1. dissociation of adsorbed BF2 into adsorbed BF and F on Rh(100): harmonic transition-state theory on optB88-vdW//rev-vdW-DF2 (remark: the same calculation in rev-vdW-DF2 missed its lab check on barriers) log10 kf(200 °C) in s⁻¹ 4.4, log10 kf(300 °C) in s⁻¹ 5.8, log10 kf(400 °C) in s⁻¹ 6.7, 300 °C reverse rate constant per site at unit coverages, log10(k/s⁻¹) 7.7
2. RuOF4* → RuF4* + O* on Ru(0001) already carrying 7.9 × 10¹⁴ CO/cm², slab cell with a surface area of 1.02 nm²: harmonic transition-state theory on optB88-vdW//rev-vdW-DF2 (remark: the same calculation in rev-vdW-DF2 missed its lab check on clean surfaces' barriers; may be too fast, as any rise to the separated fragments isn't counted) log10 kf(200 °C) in s⁻¹ 11.3, log10 kf(300 °C) in s⁻¹ 11.6, log10 kf(400 °C) in s⁻¹ 11.7, log10 of the reactive sticking coefficient at 300 °C, neglecting site blocking by the layer 0.0
3. H loss from adsorbed CH3CH2I to give CH3CHI* and H* on Ir(111) after preadsorption of 1.9 C5H5 per nm², slab cell with a surface area of 1.61 nm²: harmonic transition-state theory on optB88-vdW//rev-vdW-DF2 (remark: the same calculation in rev-vdW-DF2 missed its lab check on clean surfaces' barriers; the layer has a lower arrangement that the search missed; further bonds break past the saddle) log10 kf(200 °C) in s⁻¹ 1.1, log10 kf(300 °C) in s⁻¹ 3.0, log10 kf(400 °C) in s⁻¹ 4.3, 300 °C reverse rate constant per site at unit coverages, log10(k/s⁻¹) 2.4